Computed values

r2SCAN ΔSCF on r2SCAN+rVV10 geometries gives a surface Ti atom (bonded to 5 O, and to C of the adsorbate; 0.9 Å below the adsorbate-free surface's top heavy atom) beside the adsorbed product of the step AlMe3 → AlMe2* + Me* on bare (110) surface of rutile TiO2 (coverage 0.87 per nm²) (remark: its lab check passed, but had no case like this; its calibration, in a metal, may not carry over; the product may have lower forms; less sure, as electrons probably drifted into a level that the hole pulls down; less sure for a transition metal in a compound) a BE(Ti 2p3/2) relative to E_vac of the surface prior to adsorption (single-line experimental calibration) of 463.37 eV.
HSE06 predicts that the point defect Fe_Ga in luzonite-type Ga0.75Al0.25As (an ordered alloy) (remark: this method missed its lab check on levels) has a ZPL (e⁻ capture at q = 0) of 1.22 eV, a Franck–Condon shift for electron capture at charge 0 of 0.09 eV, an emission maximum assuming radiative electron capture by a center of charge 0 of 1.13 eV and a PL band width W(300 K) for electron capture by the 0 state of 0.16 eV.
HSE06 predicts that Sc on Si's site next to a vacancy of Si in 4H-SiC [P63mc] (on the quasi-cubic site of Si and the quasi-cubic site of Si, net spin 2 μB at charge -1 and 3 μB at charge -2, in a metastable form at charge -2) (remark: the same atoms are lower as another defect; the spin is unsure; a lower electronic state was found; the pair isn't bound at some charges; such energies were too low in their lab check) has a vertical optical ionization energy, electron to the conduction band, initial charge state -2 of 1.67 eV and a vertical luminescence energy for valence-band hole capture, initial defect charge -2 of 1.48 eV.
G0W0@ωB97X-D3(BJ)//ωB97X-D3(BJ) gives gaseous ZnCl2(NH3) (name: amminedichlorozinc) (remark: not checked against measurements) an ionisation energy of occupied level 8, counted from the highest, degenerate levels grouped of 17.7 eV, an ionisation energy of occupied level 9, counted from the highest, degenerate levels grouped of 19.0 eV, an ionisation energy of occupied level 10, counted from the highest, degenerate levels grouped of 23.7 eV, an ionisation energy of occupied level 11, counted from the highest, degenerate levels grouped of 24.0 eV and an ionisation energy of occupied level 12, counted from the highest, degenerate levels grouped of 30.1 eV.
PW6B95-D3(BJ)//ωB97X-D3(BJ) predicts that the homogeneous gas reaction in which TaH2F3 and BH3 swap ligands to yield TaH3F2 and BH2F (remark: not checked against measurements) has an enthalpy of reaction at 298 K of 16.8 kJ/mol.
RPBE at r2SCAN's lattice gives the N_O–Zn_In center in bixbyite In2O3 (charge +3, C1 symmetry, local vibrational mode: the highest of 3) (remark: its lab check passed, but had no case like this) a vibrational frequency in the harmonic approximation of 1071 1/cm.
DD-PBE0 on r2SCAN geometries predicts that an excess Au atom in non-crystalline InGaZnO4 (charge +1, mean over cells) (remark: not checked against measurements; a learned potential made the glass) has a barrier for 10 Å migration out of its deepest site of 2.47 eV.
rev-vdW-DF2 on r2SCAN+rVV10 geometries predicts that the reaction Si-Si + HCl → Si-Cl + H-Si of one molecule with one Si-Si bond in amorphous SiO_x network with stoichiometry x = 1.5 (represented by Si44O66) (lowest found in a search over such bonds) (remark: the same calculation in r2SCAN+rVV10 missed its lab check on reaction energies; the glass is a bond-switching model) has a ΔrE relative to the infinitely separated molecule and glass, negative if exoergic of -0.95 eV.
HSE06 gives an Al vacancy near the interface of pseudomorphic Al0.5Ga0.5N on GaN(0001) (3.5 Å into the Al0.5Ga0.5N from interface 2, the N face, (000-1), of GaN against Al0.5Ga0.5N, at a site bonded to 4 N) (remark: one site in one model; a metastable level; a broken-symmetry spin state; this method missed its lab check) a defect transition level (+1/0) above EV of GaN of 0.56 eV, an EC − Et (+1/0, GaN) of 2.65 eV, a defect transition level (+1/0) above EV of Al0.5Ga0.5N of 0.97 eV and an EC − Et (+1/0, Al0.5Ga0.5N) of 3.18 eV.
r2SCAN ΔSCF on r2SCAN+rVV10 geometries predicts that a Mo atom (in F4HMoO; bonded to 4 F and O, and to 2 O of the surface) of the adsorbed product of the step O-MoF5* + H2O → O-MoF4(OH)* + HF (earlier: MoF6 binds at O-H and loses F as HF) on amorphous InGaZnO4 with 6.9 OH per nm² (coverage 0.86 per nm²) (remark: not checked against measurements; one small patch, and a learned potential made the glass; the surface is metastable, as it has a lower form; the product may have lower forms; less sure for a transition metal in a compound) has an initial-state term of ΔEB(Mo 3d5/2) relative to Mo attached to 6 F in MoF6 gas of -2.36 eV.
r2SCAN+rVV10 predicts that the etch step (*O)3SiF + HF(g) → (*O)2SiF2 + *OH (HF breaking the Si-O back bond, with a neighbouring group of the surface as the proton's relay) on amorphous SiO2 with 1.4 free OH per nm² (at the Si that starts bonded to F at 1.58, O at 1.63, O at 1.63 and O at 1.65 Å, whose 1.63 Å bond breaks, 1.45 nm² cell) (remark: not checked against measurements; one patch of a glass that a learned potential made; one site of one small amorphous model; other bonds change too; the surface is metastable, as it has a lower form) has a reaction energy from separated reactants to product of -1.32 eV.
r²SCAN predicts that the v_Hf–v_O center in monoclinic HfO2 [P21/c] (on the O site with 3 Hf neighbours at a mean 2.08 Å, net spin 0 μB at charge 0 and 1 μB at charge -1, in a metastable form at charge 0) (remark: one charge is never the lowest (negative U)) has an offset ΔQ of the potential energy curve minima for charge states 0 and -1 of 7.90 amu^½ Å and a maximum atomic displacement between charge states 0 and -1 of 1.54 angstrom.
r²SCAN predicts that the O_S–O_S center in 2H-MoS2 (2H polytype, at the measured lattice, charge 0, D3h symmetry) has an average distance between the other oxygen atom of the defect pair and 3 neighboring molybdenum atoms of 2.060 angstrom, a mean separation of one of the defect's two oxygen atoms from 3 neighbouring molybdenum atoms of 2.060 angstrom and a total magnetic moment (spin contribution) of 0 μ_B.
HSE06 gives an interfacial N dangling bond backed by two Ga and one Al, with F added, in Si3N4 on the polar faces of Al0.25Ga0.75N (1.0 Å into the Al0.25Ga0.75N from interface 2, the N face, (000-1), of Al0.25Ga0.75N against Si3N4) (remark: one site in one model; the defect moves or rebonds away from this site; the site was built around H, so may be tight; a lower structure may be missing; the passivant doesn't stay bonded at the defect; its depth differs with its charge; not checked against measurements) a F trapping energy relative to the F interstitial 6.0 Å into Al0.25Ga0.75N (positive = bound), EF at the gap center of Al0.25Ga0.75N of 2.17 eV and an energy gained by moving F from an interstitial site 6.0 Å into Al0.25Ga0.75N to the bound site, EF at the conduction-band edge of Al0.25Ga0.75N of 2.17 eV.
HSE06 on r2SCAN geometries predicts that an In atom (bonded to 5 O; 3.85 Å from the defect) at interstitial H (charge +1; as a hydroxyl; nearest metals In at 2.6 Å, In at 2.6 Å, In at 2.6 Å, In at 2.7 Å and Zn at 2.8 Å) in amorphous In-Zn oxide (In:Zn = 2:1) (remark: such values missed their lab check, which had only other elements; a learned potential made the glass; includes a lasting rearrangement of the glass) has a ¹¹⁵In NQCC (C_Q) of 198 MHz.
DD-RSH-CAM gives the point defect Nb_Si in hafnon (HfSiO4) (remark: a further charge may be stable; this method missed its lab check) an upper limit of the stable charge-state range of 1 e.
r2SCAN+rVV10 predicts that a short-circuited metal-insulator-metal stack (metal: Al(111), insulator: wurtzite Al0.86Sc0.14N(0001)) (8 cation planes thick, ordered alloy with zigzag chains of the rarer cation, fcc Al strained to fit the film, abrupt single-domain model, at the interface that the polarization points toward) (remark: not checked against measurements; an electrode reconstructed) has an interlayer spacing between the last cation layer of the film and the first electrode layer of 2.64 angstrom, a rumpling of the electrode's first atomic plane of 0.11 angstrom, an area-normalized Bader charge of the adjacent half-electrode of -3.19 e/nm², a mean N Bader charge (outermost N sites of the film) of -2.33 e and a Δz_max of the film's N beyond its outermost cations of -0.55 angstrom.
HSE06 gives interstitial Au in cubic BAs [F-43m] (in the lowest form on its migration path) (remark: not checked against measurements) a minimum principal component of the elastic dipole tensor, charge state +1, Fermi level at the valence band maximum (positive for expansion) of 16.9 eV, a second-largest principal value of the elastic dipole tensor Pij at q = +1 with the Fermi level at the valence band edge (positive sign for expansion) of 20.8 eV and a most positive principal value of the elastic dipole tensor for charge state +1, Fermi level pinned at the VBM (positive for an expansive defect) of 34.9 eV.
HSE06 predicts that the C_N–Mg_Al center in AlN (charge -1, spin 1/2, about C3v symmetry, nucleus: Al with 4 N at 1.86 to 1.91 Å, 4.92 Å from the atom with the most spin, mean of 3 alike) has a ²⁷Al quadrupolar coupling constant of -1.97 MHz, an asymmetry parameter η of 0.31, a N↑ − N↓ in the atom's Voronoi cell of 0.002 electrons and a p-orbital spin population in the atom's PAW sphere of 0.001 electrons.
PBEsol gives cubic Nb [Im-3m] (in tension along [111], other stresses relaxed) a tensile Cauchy stress σ at a strain of 1% of 0.59 GPa, a tensile Cauchy stress σ at a strain of 2.5% of 1.40 GPa, a tensile Cauchy stress σ at a strain of 3.8% of 1.78 GPa, a tensile Cauchy stress σ at a strain of 5% of 2.14 GPa, a tensile Cauchy stress σ at a strain of 7.5% of 4.42 GPa and a tensile Cauchy stress σ at a strain of 10% of 7.44 GPa.
HSE06 + one-dimensional multiphonon theory gives Au on Si's site next to Se on Si's site in diamond cubic Si [Fd-3m] (net spin 2 μB at charge +1 and 1 μB at charge 0) (remark: the spin is unsure; from an extrapolated curve; other routes probably dominate; such values missed their lab check badly, and real capture can be far faster) an electron capture cross-section σn at room temperature via direct multiphonon emission, defect charge q = +1 before capture of 2.2e-21 cm², an electron capture cross-section σn at 150 K via direct multiphonon emission, defect charge q = +1 before capture of 2.5e-24 cm², an electron capture cross-section σn at 450 K via direct multiphonon emission, defect charge q = +1 before capture of 6.3e-20 cm², an electron capture coefficient Cn at room temperature by direct multiphonon capture, initial charge state +1 of 4.5e-14 cm³/s and an apparent activation energy for thermally activated electron capture, from σn(T) near 300 K, capture at charge +1 of 0.24 eV.
rev-vdW-DF2 gives the reaction RhF6* → RhF5* + F* on Rh(111) precovered with 9.9 H per nm² (1.01 nm² cell) (remark: this method missed its lab check on clean surfaces' barriers; it binds differently on the clean surface) a transition-state destabilization relative to the clean surface, both energies referenced to the gas (positive = less stable) of 0.51 eV.
r2SCAN + harmonic transition-state theory predicts that bromine interstitial migration in cubic RuAl [Pm-3m] (under 1 bar of Br2, as if the solution stayed dilute and no compound formed) (remark: not checked against measurements; the small cell strains the interstitial, raising its energy; the small cell strains the saddle, raising its energy) has a common logarithm of the permeability coefficient in atoms per metre per second at 100 °C of -87.5, a common logarithm of the permeability coefficient in atoms per metre per second at 400 °C of -40.7 and a common logarithm of the permeability coefficient in atoms per metre per second at 800 °C of -19.0.
CCSD(T) with measured sublimation enthalpies predicts that the reaction Ir(C2H4)2(acac)(g) + 9/2 CH3OH(g) → Ir(s) + Hacac(g) + 9/2 HCHO(g) + 4 CH4(g) (Hacac: acetylacetone (enol), acac: acetylacetonate) has a ΔHr at 298 K of -0.13 eV.
rev-vdW-DF2 predicts that an ordered monolayer of the phosphonic acid C10H6F17O3P (R-PO(OH)2 → RPO3H* + H*, R = 1H,1H,2H,2H-perfluorodecyl, H* on a surface anion) on clean α-Al2O3(1-102) surface (2.74 molecules per nm², 2 per cell) (remark: this kind of calculation missed its lab check; such tilts were far too large; protons moved, so the layer isn't quite the equation's product) has a mean chain tilt from the substrate normal of 45.5 deg.
r2SCAN+rVV10 predicts that the etch reaction HfF4(s) + 2 H2O(g) → HfF2(OH)2(g) + 2 HF(g) of crystalline HfF4 [C2/c] has an overall reaction energy per removed atom of 3.76 eV.
ωB97M-V/SMD//B3LYP-D4 with 12 explicit outer waters plus a DLPNO-CCSD(T) correction found without them predicts that the aqueous equilibrium [Bi(C2H3O2)(H2O)6]²⁺ ⇌ [Bi(C2H3O2)(OH)(H2O)4]⁺ + H2O + H⁺ (ligand, in any protonation state: acetate) (remark: the same calculation in ωB97M-V/SMD missed its lab check; the method's mean absolute error on like measurements is 1.9 log units; a structure keeps a stray imaginary mode) has an ionisation constant pKa at 25 °C of 1.9.
CCSD(T)//ωB97X-D3(BJ) predicts that the gas-phase ion-pair formation e⁻ + nacnac → CH3NC(CH3)CHCCH3⁻ + NMe⁺ (rearranged) + e⁻ (parent molecule: the neutral radical of the N,N'-dimethyl-2,4-pentanediiminato ligand) (remark: not checked against measurements) has a 0 K thermochemical limit for the reaction of 10.44 eV.
r2SCAN on HSE06 geometries gives the point defect Ta_Si in zinc-blende Si0.5Ge0.5 [F-43m] (an ordered alloy, charge 0, spin 1/2, about D2d symmetry, nucleus: Ta with 4 Ge at 2.53 Å, part of the defect and with the most spin) a N↑ − N↓ in the atom's Voronoi cell of 0.757 electrons.
HSE06-D3(BJ)//r2SCAN+rVV10 gives the reaction AsH2C(CH3)3(g) → AsHC(CH3)3* + H* (dissociative adsorption; AsHC(CH3)3 goes to the In atom and H to the P atom) at two top atoms that face each other across a trough (bare In and bare P) on clean InP(110) (1.47 nm² cell) (remark: not checked against measurements) an adsorption energy prior to reaction (negative values indicate binding) of -1.23 eV and a reaction energy relative to the separated reactants of -1.03 eV.
HSE06 on r2SCAN geometries predicts that an O atom (bonded to 3 In; 2.90 Å from the defect) at an O vacancy holding one H (charge +1; as H on metal; the missing O was bonded to 4 In; nearest metals In at 2.0 Å, In at 2.4 Å, In at 2.5 Å, In at 2.7 Å and Zn at 3.1 Å) in amorphous indium zinc oxide with an atomic In:Zn ratio of 5:1 (remark: such values missed their lab check; a learned potential made the glass) has a NQCC C_Q for ¹⁷O of 2.97 MHz.
r²SCAN gives a freestanding 1.18 nm thick membrane with (001) surface orientation, made of tetragonal W2N [I41/amd] (18 atomic layers, both faces W-terminated and cut 0.14 Å above the next N layer, 300 K, current along the more conductive in-plane <100> axis, by projection on atomic spheres) a G_layer/G_total (ballistic, layer 1 from the top, W) of 8.8 %, a G_layer/G_total (ballistic, layer 2 from the top, N) of 0.7 %, a G_layer/G_total (ballistic, layer 3 from the top, W) of 9.4 %, a G_layer/G_total (ballistic, layer 4 from the top, W) of 4.4 %, a G_layer/G_total (ballistic, layer 5 from the top, N) of 1.2 % and a G_layer/G_total (ballistic, layer 6 from the top, W) of 8.7 %.